Computed values

r²SCAN on r²SCAN+rVV10 geometries predicts that a surface O atom (bonded to 3 Zn, and to Ga of the adsorbate; 0.1 Å above the adsorbate-free surface's top heavy atom) beside the adsorbed product of the step O-H* + O-GaMe2* → (O)2GaMe* + CH4 (earlier: GaMe3 binds at O-H and loses Me as CH4) on hydroxylated (0001) surface of wurtzite ZnO with 5.6 bridging OH groups per nm² (surface coverage 0.92 nm⁻²) (remark: the slab has an unscreened polarization field; the product may have lower forms) has a net Bader charge of the oxygen atom in the ground state of -1.30 e and a Bader charge of O with the core hole (hole charge included) of -0.81 e.
r²SCAN on r²SCAN+rVV10 geometries gives an O atom (bonded to Mo, and to Ta of the surface) of intact adsorbed MoOCl4 on clean c-TaN(100) with a distorted structure (surface coverage 0.65 nm⁻²) (remark: the thin slab distorts; the surface is metastable, as it has a lower form; partly dissociated, with a bond stretched by over 18%; at best metastable, as a reacted form is lower) a net Bader charge of the oxygen atom in the ground state of -0.98 e, a Bader charge of O with the core hole (hole charge included) of -0.68 e and a Bader electrons gained by the adsorbate upon core-hole creation (overestimates the charge transfer) of 0.82.
r²SCAN on r²SCAN+rVV10 geometries predicts that a surface O atom (bonded to H and 3 Al; donating an H bond to F; 0.2 Å above the adsorbate-free surface's top heavy atom) beside reacted HF (split into F (on Al) and H (on O)) on bare α-Al2O3(1-102) (coverage 0.82 per nm²) (remark: other products may be lower) has a net Bader charge of the oxygen atom in the ground state of -1.54 e and a Bader charge of O with the core hole (hole charge included) of -0.96 e.
r²SCAN on r²SCAN+rVV10 geometries predicts that a surface O atom (bonded to 2 Hf, and to C of the adsorbate; level with the adsorbate-free surface's top heavy atom) beside intact adsorbed dicobalt hexacarbonyl tert-butylacetylene on clean monoclinic HfO₂(1̄11) slab (surface coverage 0.76 nm⁻²) (remark: at best metastable, as a reacted form is lower) has a net Bader charge of the oxygen atom in the ground state of -1.30 e and a Bader charge of O with the core hole (hole charge included) of -0.78 e.